Simulation summary

According to r²SCAN, Ca<sub>2</sub>Ga<sub>3</sub>Rh<sub>4</sub>Zn [No. 115] has a resistivity × MFP, worst axis of 29.9 ×10⁻¹⁶ Ω m².
At the r²SCAN+rVV10 level, LiPuSe<sub>4</sub>Sn<sub>2</sub> [No. 10] shows an unsigned on-site spin magnetic moment (Pu, w/ SOC) of 4.63 μ_B.
At the r²SCAN+rVV10 level, α-gold monoselenide shows an elastic stiffness C46 of 2.3 GPa.
At the r²SCAN level, KNa<sub>2</sub>O<sub>7</sub>Pu<sub>2</sub> [No. 63] shows a theoretical VBM–CBM gap of 0.58 eV.
According to r²SCAN, RbSrSiO3(OH) [P21] has a ΔH<sub>f</sub> of -2.57 eV/atom.
At the r²SCAN level, Sc4Ga2O [I4/mmm] shows a σ<sub>abs</sub>/V for a small spherical nanoparticle in water at λ = 400–700 nm of 19 μm²/μm³ and a σ<sub>abs</sub>/V for a small spherical nanoparticle in water at λ = 700–1350 nm of 5.0 μm²/μm³.
At the r²SCAN level, NiPtZn [No. 8] shows a ΔH<sub>f</sub> of -0.36 eV/atom.
According to r²SCAN, Cu<sub>4</sub>NiSc<sub>5</sub> [No. 123] has an average Bader volume of Sc of 11.4 Å^3, an average Bader volume of Ni of 21.4 Å^3 and an average Bader volume of Cu of 22.0 Å^3.
At the r²SCAN level, Al<sub>3</sub>Ni<sub>2</sub>Ti [No. 123] shows an imaginary part of the dielectric constant due to interband transitions at 3 eV of 13 and an imaginary part of the dielectric constant due to interband transitions at 5 eV of 9.0.
At the r²SCAN+U level, H<sub>3</sub>NiO<sub>7</sub>SY [No. 62] shows an Y 4d orbital occupancy per atom of 1.1, an yttrium 4d band centre (filled states only, valence band top at zero) of -3.95 eV, a Ni 3d orbital occupancy per atom of 8.2, a nickel 3d band centre (filled states only, valence band top at zero) of -2.22 eV, a H 1s orbital occupancy per atom of 0.3 and a hydrogen 1s band centre (filled states only, valence band top at zero) of -6.11 eV.
According to r²SCAN+rVV10, AlGaS<sub>2</sub> [No. 15] has a ΔE<sub>hull</sub> of 167 meV/atom, a cohesive energy per atom of 4.05 eV/atom and a density ρ of 2.86 g/cm^3.
According to r²SCAN, CoGe<sub>3</sub>Pr [No. 107] has a resistivity × MFP, worst axis of 22.0 ×10⁻¹⁶ Ω m².